formula  space group  system  theory  remark  result
β-GaS  -  +2% uniaxial strain along [11-20]  SevenNet-0+D3(BJ) (machine-learned potential)  -  strain energy per atom 1.789 meV per atom; σ_uniaxial (tensile > 0) 1.354 GPa
In4Sn4Bi3Sb  P-43m  -  LDA  doubtful: the cell and its end members may not have kept one structure  mixing energy relative to InSnBi and InSnSb in the F-43m structure -0.381 meV per atom